Calculated properties

[r2SCAN+U] Ba₄Mn₂Nb₂O₁₁ [C2/m, monoclinic]: volume = 14.7 Å³/atom
[HSEsol] Rb₂LiP [Cmcm, orthorhombic]: net magnetic moment = 0.00 μB/atom
[r²SCAN] Lu₃InO₆ [R3, rhombohedral]: net magnetic moment = 0.00 μB/atom
[r²SCAN] boron fluoride oxide [P6₃, hexagonal]: volume = 10.3 Å³/atom
[r²SCAN] PuNi3-type YNi₃: density = 7.79 g/cm³, energy above competing phases = -4 meV/atom, cohesive energy = 4.87 eV/atom, states at Fermi level = 0.73 per eV per atom
[r²SCAN] ScNi4Au [F-43m] (remark: the magnetic order is undecided): net magnetic moment = 0.20 μB/atom
[r²SCAN] TmAu₂Ge₂ [I4/mmm, tetragonal]: density = 12.10 g/cm³, energy above competing phases = 171 meV/atom, states at Fermi level = 0.22 per eV per atom
[r2SCAN+rVV10] ZnInAlTe₄ [I4̄, tetragonal]: formation energy = -0.51 eV/atom
[r²SCAN] Fe₇ZnAs₈ [Pbam, orthorhombic]: volume = 15.5 Å³/atom
[r2SCAN+rVV10] NO₂Br [Pnma, orthorhombic]: net magnetic moment = 0.00 μB/atom
[PBEsol+DMFT at 600 K with a fixed double counting] LuCo₄Ge₂ [P4₂/mnm, tetragonal], double counting: fixed, kelvin: 600: magnetic ions' share of the states at the poorer edge of the gap by DMFT, taken as 0 if there is no gap or a wide band sets it = 0.0 %
[r2SCAN+U] BiNiO(BO₃) [Pnma, orthorhombic]: volume = 11.2 Å³/atom
[r2SCAN+rVV10] (NH4)2(Br3)Br [P-42m]: volume = 15.2 Å³/atom
[r2SCAN+U] Ra3BiMnF5 [P4/nmm]: net magnetic moment = 0.00 μB/atom
[r2SCAN+rVV10] AcAuSn [P63mc]: formation energy = -0.94 eV/atom
[r2SCAN+rVV10] Pb₂Bi₂Te₅ [P3̄m1, trigonal]: density = 7.84 g/cm³, energy above competing phases = 4 meV/atom, cohesive energy = 3.01 eV/atom; vs measured: Pb2Bi2Te5 (Pb2Bi2Se5 type, P-3m1): density = 8.1 g/cm³ (film, from lattice parameters, electron diffraction)
[r²SCAN] CeIr₃B₂ [P6/mmm, hexagonal]: shear modulus = 126 GPa, Young's modulus = 325 GPa
[r2SCAN+rVV10] CrVN2 [Pmm2]: density = 6.15 g/cm³, energy above competing phases = 87 meV/atom, cohesive energy = 5.67 eV/atom, states at Fermi level = 0.50 per eV per atom
[HSE06] LuCd₂TaO₆ [P2₁/c, monoclinic]: computed least direct gap = 4.07 eV, density = 8.93 g/cm³, energy above competing phases = 22 meV/atom
[PBE] Eu7O5(OH)4 [R-3m]: formation energy = -2.27 eV/atom
[r²SCAN] LiBaI₃ [Cmcm, orthorhombic]: density = 4.70 g/cm³, cohesive energy = 3.28 eV/atom
[r2SCAN+U] NaNi2O4 [P21/m]: density = 4.43 g/cm³, energy above competing phases = 5 meV/atom
[r²SCAN] AgMn(SeO₃)₂ [P2₁/c, monoclinic]: net magnetic moment = 0.00 μB/atom
[HSE06] RbFeCrSe2 [I-4m2]: computed least direct gap = 1.19 eV